Computed values

| Formula | Space group | Theory | Result |
|---|---|---|---|
| FeCoAl$_{2}$ | P4/mmm | r2SCAN meta-GGA | magnetic moment per atom 0.0 μB per atom |
| CoScZrO5 | P-1 | r2SCAN+U | V/N 11 Å^3/atom |
| cobalt(II) telluride | C2/m | r2SCAN meta-GGA | V/N 23 Å^3/atom |
| Nb$_{7}$Ge | Pm-3 | r2SCAN meta-GGA | V/N 18 Å^3/atom |